{"compound": "sodium manganese iodide NaMnI₄", "space_group": "#12", "method": "HSE06", "size of the largest magnetic moment inside any manganese atomic sphere [Bohr magnetons]": 4.34, "size of the largest magnetic moment inside any iodine atomic sphere [Bohr magnetons]": 0.12}
{"compound": "Li₂Al₂CrSbO₈", "space_group": "#8", "method": "HSE06", "size of the largest magnetic moment inside any chromium atomic sphere [Bohr magnetons]": 2.40}